First-principles data

Mo2N (I4_1/amd), manganese diffusing interstitially
functional: RPBE on r2SCAN geometries
remark: not checked against measurements; the host's order may not be its lowest; the perfect host can distort, which makes this less sure; the ideal crystal is unstable in this method; a lower, rearranged form of the interstitial may be missing; a lower path may be missing
migration energy for three-dimensional diffusion: 0.51 eV
solution energy at the highest saddle point, relative to bulk Mn: 4.26 eV

low-density a-InGaZnO4 (ρ = 5.24 g/cm³), Ga atom (bonded to 4 O; 3.37 Å from the defect) at an O vacancy (charge 0; the missing O was bonded to 2 In and 2 Zn; nearest metals In at 1.7 Å, Zn at 1.9 Å, In at 2.1 Å, Zn at 2.1 Å and Ga at 3.4 Å)
functional: r2SCAN
remark: not checked against measurements; a learned potential made the glass; with the core hole its sign may differ
initial-state Ga 1s core-level binding energy shift relative to the Ga average in the defect-free film: 0.34 eV
initial-state gallium 1s core-electron binding energy minus that of the same atom without the defect: 0.17 eV

S-doped Σ3 (112)[1-10] symmetric tilt grain boundary of fcc Rh, one solute atom per 0.71 nm²
functional: RPBE
remark: only its sign in r2SCAN was checked against measurements
Rice-Wang strengthening energy per solute atom (positive = strengthening, negative = embrittling), solute in its most stable site on either fracture surface: -2.26 eV

bare RuAl(110), Cl atom (bonded to Al and 2 Ru of the surface) of reacted MoOCl4 (split into Cl3MoO (on Al and Ru) and Cl (on Al and Ru)), coverage 1.00 per nm²
functional: RPBE ΔSCF on r2SCAN+rVV10 geometries
remark: not checked against measurements; other products may be lower
Cl 2p3/2 BE shift (after adding the work function of the surface without adsorbates, reference: Cl attached to Mo in MoOCl4 vapor): -2.35 eV

2L WSe2 (R-type, AbA BcB → AbA CaC sliding), at -2% biaxial strain, sites lettered from the bottom, anions in capitals
functional: optB86b-vdW
remark: not checked against measurements; sensitive to the choice of valence shells
interlayer binding energy per unit area: 24.91 meV Å⁻²
barrier to relative in-plane translation of the layers: 14.39 meV per unit cell
area-normalised energy barrier to interlayer sliding: 1.592 meV Å⁻²
maximum interfacial shear stress between the sliding layers: 431 MPa

one Nb adatom on free-standing graphene with a V2(H)4 divacancy, i.e. one H bonded to each of the 4 rim atoms
functional: RPBE on r2SCAN+rVV10 geometries
remark: the same calculation in r2SCAN+rVV10 missed its lab check; a lower state that displaces an atom of the sheet isn't counted
binding strength at the deepest site, measured from the isolated atom (positive if bound): 2.53 eV
energy relative to an adatom on the pristine sheet at its deepest site: -1.80 eV

Mo (Im-3m), vanadium at a substitutional site
functional: RPBE + defect scattering theory
Δρ_0/c in the dilute limit: 0.222 μΩ cm per at.%

one Xe atom on free-standing monolayer h-BN with a six-atom hole (one ring) whose 6 rim atoms each carry one H, at the transition state for passing through
functional: r2SCAN+rVV10
remark: within the noise
imaginary frequency ν_i of the reaction-coordinate mode (fixed membrane): 44 cm⁻¹

the gas-phase dissociative ionization e⁻ + imidazole → C3H3N2⁺ (SMILES C1=CN=C[N]1) + H + 2 e⁻
functional: r2SCAN-D4//ωB97X-D3(BJ)
0 K thermochemical limit for the reaction: 13.84 eV

a-In–Ga–Zn–O with cation ratio In:Ga:Zn = 5:1:3, In atom (bonded to 6 O at 2.12 to 2.41 Å), defect-free, quenched sample 3
functional: r2SCAN with semicore states
remark: such values missed their lab check, which had only other elements; a learned potential made the glass
quadrupole coupling constant C_Q of ¹¹⁵In: 171 MHz

bare (101) face of anatase-phase TiO2, reaction Hf(NMe2)4 → Hf(NMe2)3* + NMe2* (dissociative adsorption), 1.16 nm² cell
functional: r2SCAN+rVV10
remark: crowded by its periodic images
R(Hf-O) in the transition-state geometry, new bond: 2.03 Å
R(N-Ti) in the transition-state geometry, new bond: 2.00 Å
R(Hf-N) in the transition-state geometry, bond broken: 2.77 Å
lower limit of the transition-state imaginary frequency: 50 cm⁻¹

Ta2Te3 (C2/m), r2SCAN structure, axes b < c < a
functional: PBEsol + Boltzmann transport with a constant relaxation time
remark: the same calculation in r2SCAN missed its lab check on Hall coefficients for a constant mean free path; without dispersion, so weakly bound layers or chains may lie too far apart; so anisotropic that a polycrystal's value can lie far from the mean
ordinary Hall effect (OHE) coefficient averaged over orientations at 295 K (weak field, negative for electrons): -10.5 ×10⁻¹⁰ m³/C

bis(1-dimethylamino-2-propoxo)copper adsorbed on bare Cu(111), coverage 0.67 per nm², intact
functional: vdW-DF2
remark: partly dissociated, with a bond stretched by over 18%
d(Cu_ads–Cu_surf), shortest: 2.63 Å

gas-phase dissociative electron attachment e⁻ + AlH3(OMe2) → AlH2(OMe2) + H⁻
functional: ωB97M-V//ωB97X-D3(BJ)
remark: not checked against measurements
0 K thermochemical limit for the reaction: 3.06 eV

amorphous SiO2 with 4.1 OH per nm², reaction [C4H10O2Si]H* + Ru(EtCp)2 → [C4H10O2Si]Ru(EtCp)* + EtCpH (Ru(EtCp)2 = bis(ethylcyclopentadienyl)ruthenium) at a full inhibitor layer of butyltrihydroxysilane (bound by Si(nBu)(OH)3 + H* → SiC4H11O2* + H2O; 2.8 per nm²), 1.45 nm² cell, gas at 10 Pa
functional: transition-state theory on ωB97M-V//r2SCAN+rVV10
remark: not checked against measurements; one patch of a glass that a learned potential made; the slab has a lower form; with estimated vibrations
log10 of the net rate per site in s⁻¹ at 150 °C, ignoring competing reactions: -20.4
log10 of the net rate per site in s⁻¹ at 250 °C, ignoring competing reactions: -16.5
log10 of the net rate per site in s⁻¹ at 350 °C, ignoring competing reactions: -14.1

Mo(PF3)4 on the Si-terminated (110) surface of Mo5Si3
functional: RPBE//rev-vdW-DF2
remark: the same calculation in rev-vdW-DF2 missed its lab check; some starts fell apart, so it may be short-lived
ΔE_f [Mo(s), HF(g), PH3(g), H2(g) reference]: -5.22 eV

clean Ru(0001), reaction MoCl5 → MoCl5* (between the inhibitors) at a full inhibitor layer of acetylacetone (enol) (bound by Hacac → C5H7O2* + ½ H2; 2.5 per nm²), 1.57 nm² cell, gas at 10 Pa
functional: transition-state theory on r2SCAN+rVV10
remark: not checked against measurements; from a constrained structure, not a true saddle; the adsorbed precursor is ionized, so this holds only at about one per cell; the inhibitors move aside, over an unknown barrier; the top may be a constrained point on the way into the layer; with estimated vibrations
log10 of the pre-exponential factor for the reaction from the adsorbed state in s⁻¹ at 400 °C: 12.4
log k (base 10, k in s⁻¹) for the surface reaction from the adsorbed state at 400 °C: 7.9

five-coordinate site of α-AlF3(01-12), reaction Al(NMe2)* + F* + Ga(NMe2)3(g) → Al(NMe2)2* + GaF(NMe2)2(g) at a top Al atom (originally bonded to 5 F), 1.92 nm² cell
functional: ωB97M-V//r2SCAN+rVV10
remark: not checked against measurements; a state may be metastable
energy of reaction for ligand uptake: 0.98 eV

wurtzite-phase AlN (0001) layer between two grounded Co-terminated CoSi2 (001) contacts, 8 cation planes thick, fluorite-type CoSi2 strained to fit the film, abrupt single-domain model
functional: r2SCAN+rVV10
remark: the same calculation in HSE06 missed its lab check; an electrode reconstructed
Schottky barrier for electrons Φ_Bn (P away from the contact): 3.61 eV
electron Schottky barrier height with polarization pointing toward the interface: 2.19 eV
Φ_p (P pointing away from the interface): 1.28 eV
hole barrier Φ_h at the interface with positive bound polarization charge: 2.70 eV

L12 LaPb3 (Pm-3m), r2SCAN structure
functional: HSE06 + Boltzmann transport with a constant relaxation time
remark: the same calculation in r2SCAN missed its lab check on Hall coefficients for a constant mean free path; the mean Hall coefficient's sign depends on the scattering that is assumed
ordinary low-field Hall coefficient R_H at 295 K (negative for electrons): 0.095 ×10⁻¹⁰ m³/C

Ti2CN (I41/amd), Ag migration by the vacancy mechanism, an ordered alloy, on Ti's site, paired with a vacancy of Ti
functional: HSE06 on r2SCAN geometries
remark: not checked against measurements; a hybrid on so coarse a k-mesh is unreliable in a metal; activation energies built on it missed their lab check
barrier to migration parallel to the (001) plane: 4.72 eV

a-In–Ga–Zn–O with cation ratio In:Ga:Zn = 1:1:4, In atom (bonded to 4 O at 2.01 to 2.10 Å), defect-free, quenched sample 1
functional: HSE06 on r2SCAN geometries
remark: such values missed their lab check, which had only other elements; a learned potential made the glass
quadrupole coupling constant C_Q of ¹¹⁵In: -152 MHz

Si(NH2)2F-NHSiH3 + HF reaction in water (Si–N bond breaking, silicon nitride cluster model), 3 further explicit waters, etchant at 1 mol/L, associative path
functional: r2SCAN-D4/SMD//B3LYP-D4
remark: this method missed its lab check; the change with temperature is unreliable; probably overstates the barrier, as another protonated group would leave first; another path, with a much lower barrier, may be taken instead; ωB97M-V's Si-N barriers are far below those from measured etch rates
log₁₀(k_TST/s⁻¹) per bond (80 °C, [etchant] = 1 M): 4.9

gaseous ZnH(iBu)
functional: PBE0-D3(BJ)
electric dipole moment: 0.91 D
ε_HOMO: -7.07 eV
theoretical HOMO–LUMO gap: 6.64 eV
zero-point vibrational energy (ZPVE): 333.8 kJ/mol
standard entropy S° at 298 K: 351 J/(mol K)
strongest infrared absorption peak, harmonic wavenumber: 1922 cm⁻¹

gas-phase dissociation ZnEtF → ZnF + C2H5
functional: CCSD(T)//ωB97X-D3(BJ)
remark: not checked against measurements
BDE(0 K): 3.14 eV

CsCl-type LuPd (Pm-3m)
functional: PBEsol
remark: not checked against measurements
A_FS (sum of spin-up and spin-down): 36.8 Å⁻²
⟨v_F⟩: 8.27 ×10⁵ m/s
N(E_F): 0.542 states/(eV atom)

(0001)-oriented SiC (4H polytype) with one hydrogen atom bonded to each uppermost silicon atom, band of the Si-H stretch of SiH bonded to three C (4 modes per cell) at the reacting site before the step Si-H* + SiMe3(NMe2) → Si-SiMe3* + HNMe2, 1.0 nm² cell
functional: r2SCAN+rVV10
average length of the bonds undergoing the stretching vibration: 1.490 Å
Cartesian interatomic force constant along the bond: 15.8 eV/Å²

Pca21-phase Hf0.5Zr0.5O2 doped with 12.5% Y and 6.25% Ti (cation-site basis) and containing 3.12% compensating O vacancies (O-site basis), stress-free, one quasi-random Hf13Zr13Y4Ti2O62 cell, lowest unconstrained path found for polarization reversal in 32 formula units
functional: HSE06 on r2SCAN+rVV10 geometries
theoretical band gap (at the transition state): 4.74 eV

clean TiN(100), tetrakis(dimethylamido)hafnium adsorbed on a full inhibitor layer of trimethoxy(propyl)silane (bound by Si(nPr)(OMe)3 → SiC5H13O2* + CH3O*; 1.7 per nm²), 1.78 nm² cell
functional: optB88-vdW//r2SCAN+rVV10
remark: not checked against measurements; its electronic state is in doubt
molecular adsorption energy (negative if bound): -0.87 eV

Sn substituting for Ga, with H added, near the a-Al2O3/a-InGaZnO4 interface, 2.5 Å into the amorphous InGaZnO4 from interface 1
functional: HSE06
remark: one site in one model
net spin moment, q = 0: 0.00 Bohr magnetons

short-circuited Rh(111)/Hf0.5Zr0.5O2(111)/Rh(111) capacitor with the film in the ferroelectric Pca2_1 phase, 6 cation planes thick, ordered alloy, fcc Rh strained to fit the film, abrupt single-domain model, polarization counted from cubic fluorite, at the interface that the polarization points away from
functional: r2SCAN+rVV10
remark: not checked against measurements
vertical distance between the outermost film cations and the electrode's surface plane: 2.88 Å
out-of-plane buckling of the electrode's atomic layer adjacent to the film: 0.13 Å
net Bader charge on the half of the electrode adjacent to the interface: 0.94 e/nm²
mean Bader charge on the outermost oxygen atoms of the film: -1.22 e
height of the film's outermost O atom relative to its last cation plane: 0.99 Å

Pt5CdAs (P4/mmm), r2SCAN structure
functional: r2SCAN + Boltzmann transport with a constant mean free path
remark: not checked against measurements
transverse orbital magnetoresistance ratio averaged over three axes for field times mean free path of 100 T nm: 1.9 %
transverse orbital magnetoresistance ratio averaged over three axes for field times mean free path of 1000 T nm: 38 %
orbital magnetoresistance with field parallel to current (average of three axes, B times mean free path = 100 T nm): 0.75 %
orbital magnetoresistance with field parallel to current (average of three axes, B times mean free path = 1000 T nm): 15 %